First-principles data

When the neutral arsenic vacancy (V$_{As}$) (site 3 of 4) in In$_2$AlAs$_2$Sb (space group P1, triclinic) (cell size N$_{atoms}$ = 24) is calculated with PBEsol, the theoretical energy of the lowest unoccupied state relative to the highest occupied state is 0.000 eV.
When substitutional aluminum on the iron site (Al$_{Fe}$) in beta-FeSO$_4$ (1 in every 8 substituted) is calculated with HSE06, the theoretical energy of the lowest unoccupied state relative to the highest occupied state is 0.061 eV, the total spin moment per cell is 27 μ_B and the largest atomic spin magnetic moment is 3.600 μ_B.
When substitutional indium on the magnesium site (In$_{Mg}$) in CaMgP (calcium magnesium phosphide) (space group I4/mmm, tetragonal) (1 in every 10 substituted) is calculated with LDA (remark: doubtful: the cell isn't fully relaxed), the theoretical energy of the lowest unoccupied state relative to the highest occupied state is 0.000 eV.
When Nb substituting for Cu in spinel GeCu2O4 (space group I41/amd) (1 in 8) is calculated with r²SCAN0, the theoretical energy of the lowest unoccupied state relative to the highest occupied state is 2.162 eV, the total spin moment per cell is 0.000 μ_B and the largest atomic spin magnetic moment is 0.818 μ_B.
We ran r2SCAN on substitutional nitrogen on the oxygen site (N$_{O}$) (site 2 of 4) in TeSO$_4$ (space group Cc, monoclinic) (1 in every 16 substituted) and found that its theoretical energy of the lowest unoccupied state relative to the highest occupied state is 1.136 eV.
We ran r2SCAN on a neutral tin-on-germanium antisite (Sn$_{Ge}$) (site 4 of 5) in SnGe$_7$Se$_7$Te (space group Pmm2, orthorhombic) (cell size N$_{atoms}$ = 32) and found that its theoretical energy of the lowest unoccupied state relative to the highest occupied state is 0.000 eV.
We ran HSEsol on the neutral nitrogen vacancy (V$_{N}$) in KAg$_3$CdC$_6$N$_6$ (space group P312, trigonal) (cell size N$_{atoms}$ = 34) and found that its theoretical energy of the lowest unoccupied state relative to the highest occupied state is 1.583 eV, its total spin moment per cell is 1 μ_B and its largest atomic spin magnetic moment is 0.608 μ_B.
We ran HSE06 on the neutral arsenic vacancy (V$_{As}$) (site 1 of 2) in Ga$_2$Al$_2$PAs$_3$ (space group Amm2, orthorhombic) (cell size N$_{atoms}$ = 32) and found that its theoretical energy of the lowest unoccupied state relative to the highest occupied state is 0.000 eV.